{"formula": "TiN", "sg": "Fm-3m", "case": "random vacancies on the N sublattice, 2.9 defects per 100 lattice sites, i.e. 6% of the N sublattice", "xc": "PBEsol", "typical N–N NN distance [angstrom]": 2.96, "typical dNN(N→Ti) [angstrom]": 2.09, "typical Ti–Ti NN distance [angstrom]": 2.91}
{"formula": "non-crystalline Ta2N", "case": "formed by rapid cooling of the melt", "xc": "PBEsol", "remark": "a learned potential made the glass", "characteristic distance from N to its nearest N neighbour [angstrom]": 2.75, "N-to-closest-Ta separation (typ.) [angstrom]": 2.06, "characteristic distance from Ta to its nearest Ta neighbour [angstrom]": 2.78}
{"formula": "RhAl", "sg": "Pm-3m", "case": "random distribution of interstitial nitrogen, defect-to-lattice-site ratio 2.8:100", "xc": "PBEsol", "typical N–N NN distance [angstrom]": 4.43, "typical dNN(N→Al) [angstrom]": 1.80, "typical dNN(N→Rh) [angstrom]": 2.10, "typical Al–Al NN distance [angstrom]": 2.95, "typical dNN(Al→Rh) [angstrom]": 2.54, "typical Rh–Rh NN distance [angstrom]": 2.95}